Calculated properties

monoclinic HfO2, Ca–N defect pair (Ca_Hf–N_O), charge 0, spin 1/2, on the O site with 3 Hf at a mean 2.08 Å, about C1 symmetry, nucleus: O with 3 Hf at 2.05 to 2.12 Å, 2.53 Å from the atom with the most spin; r2SCAN on HSE06 geometries (remark: in a test radical the isotropic part was over 25% off the all-electron value); isotropic ¹⁷O hyperfine coupling a: -8.67 MHz; axial ¹⁷O hyperfine coupling b (A∥ = a + 2b): -5.90 MHz
monoclinic ZrO2, Hf–N defect pair (Hf_Zr–N_O), charge +2, spin 1/2, on the O site with 3 Zr at a mean 2.09 Å, about C1 symmetry, nucleus: O with 1 Hf at 2.13 Å and 3 Zr at 2.14 to 2.29 Å, 2.61 Å from the atom with the most spin; r2SCAN on HSE06 geometries (remark: in a test radical the isotropic part was over 25% off the all-electron value); isotropic ¹⁷O hyperfine coupling a: -3.86 MHz; axial ¹⁷O hyperfine coupling b (A∥ = a + 2b): -2.34 MHz
HfZrO4 (space group Pc), Mg on Hf's site next to W on Hf's site, polar orthorhombic phase, Hf and Zr in alternate (001) planes, charge +1, spin 1/2, about C1 symmetry, nucleus: O with 1 Mg at 2.10 Å, 1 Hf at 2.28 Å and 1 Zr at 2.28 Å, with the most spin; r2SCAN on HSE06 geometries (remark: in a test radical the isotropic part was over 25% off the all-electron value); isotropic ¹⁷O hyperfine coupling a: -97.7 MHz; axial ¹⁷O hyperfine coupling b (A∥ = a + 2b): -121 MHz
sapphire (Al2O3), La–Cu defect pair (La_Al–Cu_i), charge +3, spin 1, about C1 symmetry, nucleus: O with 1 Cu at 1.91 Å and 4 Al at 1.95 to 2.11 Å, 1.91 Å from the atom with the most spin; PBEsol on HSE06 geometries; isotropic ¹⁷O hyperfine coupling a: -15.2 MHz; axial ¹⁷O hyperfine coupling b (A∥ = a + 2b): -15.3 MHz; quadrupole coupling eQVzz/h of ¹⁷O: -3.61 MHz; net spin on the atom (in its Voronoi cell): 0.173 electrons